Calculated properties

1. IrAuSn4, (101) film, about 11 Å thick ({111} on the underlying cubic axes): LDA vacuum work function 4.28 eV
2. Zr2SSeTe2 (space group Pm), sheet, 3 monolayers: rVV10 (remark: doubtful) vacuum work function 4.97 eV
3. In2BSb3(100) slab (space group I-4m2), 6.4 Å slab: PBEsol vacuum work function 4.61 eV
4. Y4Ag3Zn(110) slab (space group P4/mmm), 5.0 Å slab: HSE06 vacuum work function 3.30 eV
5. MgScCu2Ga2(11-20) slab (space group P-3m1), 8.5 Å slab: PBEsol vacuum work function 4.20 eV
6. Co2Ni3 (space group R-3m), (0001) surface, 10.0 Å film: PBEsol vacuum work function 5.02 eV
7. NiTa2S6 (space group C2/m), sheet, layer count 1: r²SCAN+rVV10 vacuum work function 5.71 eV
8. Mo2ReSSe5 (space group Cm), sheet, 1 layer: rVV10 (remark: doubtful) vacuum work function 4.35 eV